{"compound": "unsupported 4-cation-layer Hf₀.₅Zr₀.₅O₂ (010) slab cleaved from the centrosymmetric orthorhombic Pbcn phase", "system": "indexing cell: 4.9 × 5.7 × 5.2 Å, cation order: alternating Hf/Zr planes, adsorbates: none", "method": "one-shot HSE06 on r2SCAN+rVV10 orbitals and geometries", "remark": "not checked against measurements; the k-mesh can miss a band edge", "bulk-based electron affinity of the surface with the higher vacuum level [eV]": 2.32, "electron affinity from the bulk CBM at the surface with the lower vacuum level [eV]": 2.16}